First-principles data

alpha-beryllium chloride
functional: MACE-MPA-0+D3(BJ) (machine-learned potential)
lowest optical phonon at the zone centre (negative if imaginary): 63.29 cm⁻¹

NiAs-type titanium arsenide (space group P63/mmc, #194)
functional: DFT (PBEsol)
lowest optical phonon at the zone centre (negative if imaginary): 189.6 cm⁻¹